We ran DFT (PBE) on Ti4ReOs2Pt (space group I4/mmm) and found that its density is 13.10 g/cm³, its energy above competing phases is 23 meV/atom, its cohesive energy is 7.09 eV/atom and its states at Fermi level is 0.46 per eV per atom.
We ran optB86b-vdW on BaRhSi (space group P4/nmm, #129) and found that its states at Fermi level is 0.817 per eV per atom.